Simulation summary

formula & symmetry & case & theory & result \\
\hline
LaHfAu$_{2}$Ga$_{2}$ & P-6m2, No. 187 & - & MACE-MPA-0 (machine-learned potential) & bulk modulus 93 GPa \\
NaO$_{2}$Br & P2$_{1}$/c, No. 14 & neutral missing Br atom (VBr), pure-element reservoirs, 32-atom supercell & r²SCAN+rVV10 & formation energy 1.29 eV \\
WSTe & F-43m & (001) surface, 15.2 Å film & HSE12s & density of states within about 0.2 eV of the Fermi level 0.530 states/eV per atom \\
Mo$_{2}$Sb$_{3}$ & C2/m, No. 12 & - & GGA-PBEsol & density of states within about 0.2 eV of the Fermi level 0.442 states/eV per atom \\